{"formula": "ZnO", "case": "osmium atom occupying a zinc lattice site (Os_Zn), charge +3, spin 1/2, about Cs symmetry, nucleus: Zn with 4 O at 1.95 to 2.08 Å, 3.43 Å from the atom with the most spin", "xc": "DD-PBE0 on HSE06 geometries", "remark": "the isotropic part lacks core polarization", "⁶⁷Zn isotropic hyperfine interaction A_iso [MHz]": 6.80, "axial hyperfine parameter b(⁶⁷Zn) (where A∥ = a + 2b) [MHz]": 0.82}
{"formula": "ZnGaInO4", "sg": "P2/m", "case": "vanadium atom occupying a gallium lattice site, Ga and Zn ordered in rows, charge 0, spin 1, about Cs symmetry, nucleus: Zn with 4 O at 1.98 to 2.00 Å, 3.18 Å from the atom with the most spin, mean of 2 alike", "xc": "DD-PBE0 on HSE06 geometries", "remark": "the isotropic part lacks core polarization", "⁶⁷Zn isotropic hyperfine interaction A_iso [MHz]": 4.09, "axial hyperfine parameter b(⁶⁷Zn) (where A∥ = a + 2b) [MHz]": 0.17}